Calculated properties

1. Ca2Cr2O7 (C2/m): r²SCAN+U (remark: without LO-TO splitting) highest optical phonon frequency at Γ 888 cm^-1
2. silver aluminum telluride (I-42d), electron transport: HSE06 + SOC (S²σ/τ)_max at room temperature 2.0 ×10¹⁰ W/(m K² s), (S²σ/τ)_max at T = 600 K 16 ×10¹⁰ W/(m K² s), (S²σ/τ)_max at T = 900 K 41 ×10¹⁰ W/(m K² s)
3. BiInSe2 (R3m): r²SCAN + SOC (remark: The undoped crystal's own electrons and holes change the coefficient by 10 μV/K or more up to 10¹⁸ per cm³ at 300 K, up to 10¹⁹ at 600 K and up to 10²⁰ at 900 K, and the second set's often at heavier doping and lower temperature too. Those values hang on the gap, and on giving electrons and holes the same relaxation time. r2SCAN usually makes a gap too narrow. HSE06 gives these bands a gap of 0.20 eV) intrinsic Seebeck coefficient at room temperature with DOS scattering -16 μV K⁻¹, intrinsic Seebeck coefficient at 600 K with DOS scattering -50 μV K⁻¹, intrinsic Seebeck coefficient at 900 K with DOS scattering -40 μV K⁻¹
4. Eu3As2S8 (R-3c), at 300 K: r²SCAN+rVV10 50% quantile of the κL-weighted phonon frequency distribution for a 100 nm grain size 36 cm^-1, 90% quantile of the κL-weighted phonon frequency distribution for a 100 nm grain size 165 cm^-1